{"formula": "substitutional Ga on Ge site 3 of plane 2, with 2 Ge and 2 Si nearest neighbors, in sample 2 of an amorphous Ti0.33(Si,Ge)0.67 contact to Si0.5Ge0.5", "xc": "r2SCAN (our DFT code, on VASP's structure)", "segregation energy from the bulk [eV]": -0.05, "shift of the electron barrier [eV]": 0.229}
{"formula": "oxygen on Ti(0001) at +1% strain", "xc": "HSE06 (our DFT code)", "O adsorption energy at 1/4 ML [eV]": -6.51, "change in work function at 1/4 ML [eV]": -0.33}
{"formula": "insertion of AlH into the H3Si–SH bond", "xc": "CCSD(T) at the basis limit", "binding energy of the complex [kJ/mol]": 26.94, "insertion barrier [kJ/mol]": 39.62, "reaction energy [kJ/mol]": -181.09}
{"formula": "Sn_Si at the a-Mo0.33Si0.67/Si contact (plane 3, site 3, 4 Si neighbours, sample 2)", "xc": "r2SCAN (VASP, unrelaxed)", "segregation energy from the bulk [eV]": -0.17, "shift of the electron barrier [eV]": -0.008}
{"formula": "H migration in the +1 charge state along O-Si⁴⁺-O at the Si(001)/SiO2 interface (model A, around site 12, Si-O-Si angles 136° and 139°)", "xc": "HSE06", "energy change in the hop [eV]": 0.520}
{"formula": "B for Si in plane 2 (site 2, with 1 Ti and 4 Si as neighbours) at a contact of amorphous Ti0.50Si0.50 on Si, sample 26", "xc": "r2SCAN (our DFT code, on VASP's structure)", "segregation energy from the bulk [eV]": -0.8, "shift of the electron barrier [eV]": 0.09}
{"formula": "insertion of Si(OH)(NH2) into the H3Si–SiH3 bond", "xc": "ωB97M-V (Psi4)", "reaction energy [kJ/mol]": -91.97}
{"formula": "B for Si in the film (site 1, with 3 Hf and 2 Si as neighbours) at a contact of amorphous Hf0.50Si0.50 on Si, sample 3", "xc": "r2SCAN (VASP, unrelaxed, k points: 4, spin orbit: False)", "segregation energy from the bulk [eV]": -0.53, "shift of the electron barrier [eV]": 0.042}